DFT results

| Crystal | Space group | Case | Functional | Remark | Result |
|---|---|---|---|---|---|
| Ta | No. 229 | C(i) center, p(CH4) = p(H2) = 1 bar, assuming no compound formation | PBEsol on rescaled r²SCAN geometries | the same calculation in r2SCAN missed its lab check on heats of solution; beyond the dilute limit, so only a formal value | log10 of the equilibrium concentration of dissolved C in atoms per host atom at 100 °C 5.5; log10 of the equilibrium concentration of dissolved C in atoms per host atom at 400 °C 5.5; log10 of the equilibrium concentration of dissolved C in atoms per host atom at 800 °C 5.8 |
| W | No. 229 | C(i) center, p(CH4) = p(H2) = 1 bar, assuming no compound formation | r2SCAN | this method missed its lab check on heats of solution | log10 of the equilibrium concentration of dissolved C in atoms per host atom at 100 °C -34.7; log10 of the equilibrium concentration of dissolved C in atoms per host atom at 400 °C -16.8; log10 of the equilibrium concentration of dissolved C in atoms per host atom at 800 °C -8.2 |
| Ti2N | No. 136 | C(i) center, C on the N site with the host atom pushed off it, p(CH4) = p(H2) = 1 bar, assuming no compound formation | RPBE on rescaled r²SCAN geometries | not checked against measurements; the lowest interstitial has a host atom off its site, which may take a high barrier to reach; in the undisturbed crystal it would dissolve less, bind to vacancies much more strongly and perhaps move faster | log10 of the equilibrium concentration of dissolved C in atoms per host atom at 100 °C -3.3 |
| Pd | No. 225 | C trapped at a vacancy, vacancies in thermal equilibrium, CH4 and H2 partial pressures of 1 bar each, neglecting compound formation | r²SCAN+rVV10 on rescaled r²SCAN geometries | not checked against measurements; run without spin, though r2SCAN would give the crystal moments; a site further from the vacancy may bind it more | log10 of the equilibrium concentration of dissolved C in atoms per host atom at 100 °C -28.2; log10 of the equilibrium concentration of dissolved C in atoms per host atom at 400 °C -13.0; log10 of the equilibrium concentration of dissolved C in atoms per host atom at 800 °C -5.6 |